r²SCAN run on Nb2Ni3Al (space group P63/mmc) finished: ε″ (interband, 3 eV) = 17, ε″ (interband, 5 eV) = 7.5
r²SCAN run on Ca3Hf2TiAs6 (space group C2/m) finished: ε″ (interband, 3 eV) = 10, ε″ (interband, 5 eV) = 11
r²SCAN run on Sc6Te2S (space group C2/m) finished: ε″ (interband, 0.5 eV) = 50, ε″ (interband, 0.75 eV) = 35, ε″ (interband, 1 eV) = 25, ε″ (interband, 1.25 eV) = 21, ε″ (interband, 1.5 eV) = 18, ε″ (interband, 2 eV) = 14
r²SCAN run on Ca2Pd5Zn5 (space group Pmmm) finished: ε″ (interband, 3 eV) = 7.5, ε″ (interband, 5 eV) = 4.5